Computed values

When the aqueous conversion of [Hf(C4H5NO4)(OH)2(H2O)3] (dodecahedral, singlet, ligand bound by 1 amine N and 2 carboxyl O) to [Hf(C4H5NO4)(OH)2(H2O)] (octahedral, singlet, ligand bound by 1 amine N and 2 carboxyl O) (balanced by liquid water; ligand, in any protonation state: iminodiacetate) is calculated with LC-ωPBE-D3(BJ)/SMD//B3LYP-D4 with no outer waters (remark: not checked against measurements), the ΔG⦵ at 25 °C is -24.4 kJ/mol. We ran PBEsol on HSE06 geometries on the sulfur–zirconium complex (S_O–Zr_Si) in low quartz (SiO2) (charge +3, spin 1/2, about C1 symmetry) and found that its total spin-up minus spin-down population of the O atoms is 0.32 electrons, its total spin-up minus spin-down population of the S atoms is 0.67 electrons, its total spin-up minus spin-down population of the Si atoms is 0.01 electrons and its total spin-up minus spin-down population of the Zr atoms is 0.00 electrons. When the (111) surface plane of MgAl2O4 (magnesium aluminum oxide) in Fd-3m (spinel structure, 18.7 Å slab, relaxed in the 1×1 cell, a corrugated cut whose sides interlock by 0.65 Å, with Mg outermost on one side and O on the other, on the side cut with Mg outermost, for the outermost Mg atom) is calculated with r²SCAN (remark: may depend on the slab's thickness), the outward relaxation relative to the bulk-terminated position is 0.24 Å, the displacement parallel to the surface from the ideal bulk site is 1.33 Å, the Bader charge is 1.46 e, the d_min(Mg-O) is 1.877 Å and the site-resolved magnetic moment is 0.02 Bohr magnetons. We ran PBEsol ΔSCF on r2SCAN+rVV10 geometries on an Al atom (bonded to C and 2 Cl, and to 2 O of the surface) of intact adsorbed AlMeCl2 on hydroxylated monoclinic HfO2 (-111) facet with 2.3 terminal OH and 2.3 μ-OH groups per nm² (coverage 0.76 per nm²) (remark: not checked against measurements; a bond of the surface opens) and found that its core-level Al 2p3/2 binding-energy shift (relative to Al bonded to C and 2 Cl in gaseous AlMeCl2) is -2.58 eV. We ran LDA on r2SCAN+rVV10 geometries on an orthorhombic (Pca2_1) Hf0.5Zr0.5O2(001) ferroelectric capacitor with Mo(110) electrodes at zero bias (8 cation planes thick, ordered alloy, bcc Mo strained to fit the film, abrupt single-domain model, polarization counted from cubic fluorite, with W in place of the metal of the electrode's first plane at its top interface, polarized toward the top interface) (remark: the same calculation in HSE06 missed its lab check) and found that its electron barrier Φe at the interface with negative bound polarization charge is 1.27 eV, its Φn (P pointing toward the interface) is 1.67 eV, its Schottky barrier for holes ΦBp (P away from the contact) is 2.73 eV and its hole Schottky barrier height with polarization pointing toward the interface is 2.32 eV. We ran rev-vdW-DF2 on an ordered monolayer of the sulfonic acid C6H6O3S (R-SO3H → RSO3* + ½ H2, R = phenyl) on clean Au(111) (3.43 molecules per nm², 1 per cell) (remark: not checked against measurements; without the herringbone reconstruction) and found that its energy change per molecule on reaction of the gas with the uncoated surface (negative if energy is released) is -0.32 eV, its reaction energy per unit area relative to the uncoated surface and gas-phase molecules (negative = favorable) is -1.1 eV/nm² and its work function of the bare surface is 5.47 eV. When the bond-breaking step (CH3)2NNH2* → N(CH3)2* + NH2* on Ru(0001) with a pre-adsorbed (Cp) layer of 1.9 nm⁻² (1.59 nm² cell) is calculated with RPBE//rev-vdW-DF2 (remark: the clean surface's cell may differ in width), the transition-state destabilisation relative to the clean surface, both energies referenced to the gas (positive = less stable) is 0.80 eV. We ran r2SCAN+rVV10 on the reaction Si-O + CH3OH → Si-OCH3 + H-O of one molecule with one Si-O bond in organosilicate glass (SiCOH) with CH2 as a quarter of its bridges (modelled as Si32C16O48H32) (mean over 3 typical bonds) (remark: this method missed its lab check on reaction energies; the glass is a bond-switching model) and found that its energy of the product minus that of the free molecule plus the empty glass is 1.07 eV.